Computed values

Ba1 Bi1 Rb1 in No. 194
functional: DFT-r2SCAN
ΔHf: -0.9 eV atom⁻¹

TlHHfF6 in P1
functional: SevenNet-0 (machine-learned potential)
ΔHf: -2.9 eV atom⁻¹

As2 Ca1 O8 Pt1 in No. 12
functional: DFT-PBEsol
ΔHf: -1.4 eV atom⁻¹

Ru3 V1 in No. 221
functional: DFT-HSE06
remark: doubtful: it includes the strain energy of another functional's geometry
ΔHf: -0.1 eV atom⁻¹